Calculated properties

Mg4TaNbN6 (Cm) by r2SCAN → minimum first-shell distance around Mg 2.076 Å, first-shell Mg bond distance (max.) 2.145 Å
Mg2AgZn2Hg (C2/m) by PBEsol → minimum first-shell distance around Mg 3.067 Å, first-shell Mg bond distance (max.) 3.304 Å
MgP4 (magnesium tetraphosphide) (P21/c) by r2SCAN → minimum first-shell distance around Mg 2.619 Å, first-shell Mg bond distance (max.) 2.880 Å
Mg2HfTiN4 (P2/m) by HSE06 → minimum first-shell distance around Mg 2.206 Å, first-shell Mg bond distance (max.) 2.264 Å
Ga2 Mg1 Se2 Te2 (C2) by r2SCAN → minimum first-shell distance around Mg 2.606 Å, first-shell Mg bond distance (max.) 2.808 Å
MgPb2SnS4 (P2/m) by r2SCAN → minimum first-shell distance around Mg 2.721 Å, first-shell Mg bond distance (max.) 2.741 Å
Mg4 Se3 Te1 (Cm) by r2SCAN → minimum first-shell distance around Mg 2.568 Å, first-shell Mg bond distance (max.) 2.761 Å
Mg1 O2 Zn1 (C2/m) by r2SCAN → minimum first-shell distance around Mg 2.099 Å, first-shell Mg bond distance (max.) 2.113 Å
Mg2Hf2AsP3 (Pm) by r2SCAN → minimum first-shell distance around Mg 2.667 Å, first-shell Mg bond distance (max.) 2.721 Å